Simulation summary

Compound  Symmetry  System  Method  Calculated band gap [eV]  measured
Fe5Si  P-3m1  (10-10) surface, 13.6 Å film  LDA  0.00  -
triclinic ordered Mg<sub>0.1</sub>Zn<sub>0.4</sub>Cd<sub>0.1</sub>Hg<sub>0.4</sub>Se<sub>0.4</sub>Te<sub>0.6</sub>  P1, #1  -  PBEsol  0.18  -
monoclinic Pb<sub>3</sub>S<sub>2</sub>Te  C2/c, #15  (010)-oriented surface, 19.5 Å slab  LDA  0.24  -
paramontroseite vanadium(IV) oxide  Pnma, #62  -  r2SCAN  0.00  VO2 (monoclinic M1, P21/c): band gap 0.7 eV (approximate, insulating phase below 68 C)
Ti4N3  I4/mmm  (100) surface, 10.4 Å film  HISS  0.00  -
trigonal FeNiTe  P-3m1, #164  2D slab, 1L nanosheet  LDA  0.00  -
tetragonal B<sub>2</sub>CoCr<sub>2</sub>  P4/mbm, #127  (101)-oriented surface, 5.2 Å slab  r2SCAN  0.00  -
hexagonal Ge<sub>3</sub>HfLa  P6<sub>3</sub>/mmc, #194  (11-20)-oriented surface, 9.6 Å slab  HSE06  0.00  -
Ag<sub>2</sub>Au<sub>5</sub>Pd<sub>2</sub>  -  (001)-cut slab, ≈8-Å-thick layer with the outermost Au substituted by Hg, indices in the ordered crystal's lattice basis  optPBE-vdW  0.00  -
rhombohedral potassium hexafluoroarsenate(V) (KAsF<sub>6</sub>)  R-3m, #166  (11-20)-oriented surface, 11.2 Å slab  HISS  9.42  -
rhombohedral ordered K<sub>2.5</sub>Li<sub>0.5</sub>As  R-3m, #166  -  HSE03  0.87  -
orthorhombic BeCsF<sub>3</sub>  P2<sub>1</sub>2<sub>1</sub>2<sub>1</sub>, #19  -  HISS+SOC  9.92  -
IrB  -  (100) film, about 8 Å thick, with Co for the outermost Ir  HSE06  0.00  -
orthorhombic Ga<sub>3</sub>Hf  Fmmm, #69  -  LAK  0.00  -
tetragonal Mo<sub>8</sub>Ti  I4/mmm, #139  (110)-oriented surface, 13.3 Å slab  vdW-DF3-opt1  0.00  -
Ba2AuSb  Fm-3m  (110) surface, 11.5 Å film  GW (G₀W₀@PBEsol)  1.11  -
orthorhombic BeHgS<sub>3</sub>Zn  Imm2, #44  (100)-oriented surface, 5.6 Å slab  HSE06  2.39  -
orthorhombic AsSr  Immm, #71  -  HSE06  0.41  -
cubic SnTa<sub>3</sub>  Pm-3n, #223  -  r2SCAN  0.00  band gap 0 eV (A15, a metal, no gap)
hR24-WB3  R-3m  -  WC  0.00  -
ScTiN  Pnma  -  HSE06  0.00  -
hexagonal Au<sub>3</sub>Cu  P6<sub>3</sub>/mmc, #194  (0001)-oriented surface, 11.7 Å slab  WC  0.00  bulk Au3Cu (ordered L1_2, Pm-3m): band gap 0 eV (metallic, no gap)
hexagonal CuGa<sub>2</sub>Ti<sub>6</sub>  P-62m, #189  (10-10)-oriented surface, 12.6 Å slab  HSE06  0.00  -
hexagonal MoP<sub>4</sub>TaW<sub>2</sub>  P-6m2, #187  (11-20)-oriented surface, 4.8 Å slab  HSE06  0.00  -
orthorhombic HfSr<sub>2</sub>Te<sub>4</sub>  Pbam, #55  (100)-oriented surface, 8.2 Å slab  HSE06  1.69  -
AgCo<sub>2</sub>F<sub>8</sub>Ni  -  (010)-cut slab, ≈10-Å-thick layer with the outermost F substituted by Cl, indices in the ordered crystal's lattice basis  HISS  0.00  -
cubic IrPdW<sub>6</sub>  Pm-3, #200  -  LAK  0.00  -
LiTa3O8  P21/c  -  HSE06  5.30  -
barite-type potassium fluoborate  -  (100)-oriented surface, 13.0 Å slab  LDA  7.17  -
orthorhombic CaO<sub>2</sub>Zn  Pnma, #62  -  vdW-DF-cx  2.21  -
tetragonal NbRu<sub>5</sub>Ti<sub>4</sub>  P4/mmm, #123  (110)-oriented surface, 6.5 Å slab  r2SCAN  0.00  -
Ga<sub>2</sub>V<sub>3</sub>  -  (100)-cut slab, film thickness ~10 Å  HISS  0.00  -